Calculated properties

With ωB97X-D3(BJ), we obtain for gaseous FeF⁻ (quintet, anion of: iron monofluoride) a zero-point energy of 0.033 eV and a harmonic wavenumber of 527 cm-1.
With HSE06 on r2SCAN+rVV10 geometries, we obtain for antipolar orthorhombic (Pbca) ZrO2 with Nb on 12.5% of the cation sites and N on 6.25% of the anion sites (stress-free, one quasi-random Zr28Nb4O60N4 cell) (remark: not checked against measurements) a highest filled level relative to the polar Pca21 phase's (aligned at the anions) of 0.12 eV and a lowest empty level relative to the polar Pca21 phase's (aligned at the anions) of -0.10 eV.
Calculations on diffusion of interstitial H in orthorhombic titanium disilicide [Cmcm] (∥ [100] (fastest axis), w/o tunneling) with r2SCAN+rVV10 + harmonic transition-state theory on rescaled r2SCAN geometries and vibrations (remark: not checked against measurements; most of the impurity would be trapped at vacancies, so a measured diffusivity would be lower) yield a log10 of the diffusivity in m²/s (100 °C) of -9.7, a log10 of the diffusivity in m²/s (400 °C) of -8.1, a log10 of the diffusivity in m²/s (800 °C) of -7.4, an activation energy of diffusion (Arrhenius slope at 400 °C) of 0.26 eV and a log10 of the diffusion prefactor D0 in m²/s (400 °C) of -6.2.
With ωB97X-D3(BJ), we obtain for gaseous TaH2Cl2 (name: dichlorodihydridotantalum) a Hirshfeld charge on the Ta atom of 0.51 e, a Hirshfeld charge on each H atom of -0.13 e, a Hirshfeld charge on each Cl atom of -0.13 e, a Hirshfeld spin population on the Ta atom of 0.90, a Hirshfeld spin population on each H atom of 0.03 and a Hirshfeld spin population on each Cl atom of 0.02.
With CCSD(T)//ωB97X-D3(BJ), we obtain for gaseous MoO2Me (name: methyldioxomolybdenum) (remark: not checked against measurements) a vertical ionization energy of 8.69 eV, an adiabatic ionization energy of 8.47 eV and a vertical electron affinity of 1.54 eV.
With r2SCAN-D4//ωB97X-D3(BJ), we obtain for the electron-attachment-induced fragmentation of vapor-phase TiOCl into TiCl⁻ and neutral O (remark: not checked against measurements) a thermochemical threshold energy at 0 K of 6.18 eV.
With scalar-relativistic Hartree-Fock, we obtain for an isolated pair of neutral Zr and Rh atoms (lowest electronic state found, head-on collision, by centre-of-mass energy) (remark: not checked against measurements) a distance of closest approach (at 1000 eV) of 0.676 Å and a distance of closest approach (at 3000 eV) of 0.4784 Å.
Calculations on Si-doped t-ZrO2 (P42/nmc, 6.25% Si on cation sites) (lattice-matched to the polar phase's (111) plane under +1% biaxial strain, own minimum-energy orientation, cation disorder from a single Zr30Si2O64 SQS) with r2SCAN+rVV10 (remark: the tetragonal cell is distorted, and is tetragonal only on average) yield an effective coordination number of Si of 4.0, a mean bond length of Si of 1.673 Å, an effective coordination number of Zr of 6.4, a mean bond length of Zr of 2.136 Å, an effective coordination number of O of 3.0 and a mean bond length of O of 2.075 Å.
With transition-state theory on ωB97M-V//PBE0-D3(BJ), we obtain for the gas-phase reaction TiCp2Et2 → TiCp2HEt + C2H4 (remark: not checked against measurements) a log10 of the high-pressure rate constant in s⁻¹ (200 °C) of -1.9, a log10 of the high-pressure rate constant in s⁻¹ (300 °C) of 0.7 and a log10 of the high-pressure rate constant in s⁻¹ (400 °C) of 2.5.
Calculations on Ru [P63/mmc] (in compression along [2-1-10], other stresses relaxed) with DFT-r2SCAN (remark: past the first instability in r2SCAN) yield a distance between the Ru-Ru neighbours that the load stretches most (at 18% compressive strain) of 2.831 Å.
Calculations on HfCl4 adsorbed on a full inhibitor layer of trimethoxy(propyl)silane (bound by Si(nPr)(OMe)3 + H* → SiC5H13O2* + CH4O; 1.8 per nm²) on TiN(111), with a full layer of O in the places of the next N, and H on one O in three (1.62 nm² cell) with rev-vdW-DF2//r2SCAN+rVV10 (remark: not checked against measurements) yield a molecular adsorption energy (negative if bound) of -0.49 eV.
Calculations on gaseous ZrClBr2⁺ (cation of: dibromochlorozirconium) with ωB97M-V//ωB97X-D3(BJ) yield a ground-state spin multiplicity of 1.